Simulation summary

HfRuBr6 (space group P-31m) | r2SCAN (remark: doubtful: it includes the strain energy of another functional's geometry) | formation energy per atom: -1.27 eV per atom
Cd2Al (space group Immm, no. 71) | r2SCAN | density of states within about 0.2 eV of the Fermi energy: 0.317 states/eV per atom | avg. Fermi velocity vF: 13.04 10⁵ m/s | Hill shear modulus: 10.61 GPa | VRH-averaged elastic modulus E: 29.78 GPa | ν_VRH: 0.404 | polycrystalline P-wave velocity: 3.086 km s⁻¹
Zr2V2C3 (space group R3m, no. 160), constrained to the Ta2V2C3 lattice | SCAN+rVV10 | calculated band-gap energy: 0.00 eV
Na2O (space group Fd-3m), +2% biaxial strain in the (111) plane | PBEsol | energy relative to the unstrained structure: 1.975 meV/atom | avg. in-plane stress (+ = tension): 0.395 GPa
Ga4AlN2As3 (space group R3m, no. 160), under 10 GPa | PBEsol | volume per atom: 16.1 Å³/atom
Ti3Ir (space group P4/mmm) | LDA (remark: without LO-TO splitting) | highest phonon wavenumber at q = 0 (without LO–TO splitting): 275 cm-1
diniobium carbide (space group P-3m1, no. 164) | PBEsol+DMFT | highest long-lived on-site d-electron moment in the paramagnetic (PM) phase: 0.073 Bohr magnetons | instantaneous d-shell moment (maximum over sites): 1.682 Bohr magnetons | quasiparticle mass enhancement: 1.078
ordered NaI1.5Br0.5 (space group C2/m, no. 12) | PBEsol | crystal density: 3.627 g/cm³ | mean nearest-neighbour (NN) spacing: 2.950 Å | unit-cell parameter a: 8.373 Å | b: 4.628 Å | unit cell dimension c: 12.61 Å | average distance from the Na site to its 6 nearest neighbors: 3.204 Å
ErMg2La (space group Fm-3m) | PBEsol (remark: doubtful: the run may have ended in a false, metastable or unconverged electronic or spin state) | formation energy per atom: -0.02 eV per atom
Sn2GeS6 (space group P-3m1) | r²SCAN+rVV10 | crystal density: 4.227 g/cm³ | mean nearest-neighbour (NN) spacing: 2.521 Å | unit-cell parameter a: 3.580 Å | unit cell dimension c: 17.78 Å | average distance from the S site to its 3 nearest neighbors: 2.521 Å
Mn4AlC2As (space group P-6m2), no spin | rVV10 (remark: doubtful: it includes the strain energy of another functional's geometry) | energy referenced to the solution from a ferromagnetic initial guess: 166.8 meV per Mn atom
Ta3O8 (space group Pmma), +1.5% uniaxial strain along [010] | r²SCAN+SOC | density of states within about 0.4 eV of the Fermi energy: 0.429 states/eV per atom
Ga4GeSb2Te (space group Cm, no. 8) | SevenNet-0+D3(BJ) (machine-learned potential) | formation energy per atom: -0.09 eV per atom
AgIrRh4Ni2Al8 (space group Imm2, no. 44) | r2SCAN | density of states within about 0.4 eV of the Fermi energy: 0.411 states/eV per atom
CAsF5N2OTe2 (space group P21/c) | rVV10 | min. optical phonon freq. at Γ (imag. as negative): 11.32 cm-1
ordered HfRhGa0.5Al0.5 (space group P-6m2, no. 187) | PBEsol | volume per atom: 16.0 Å³/atom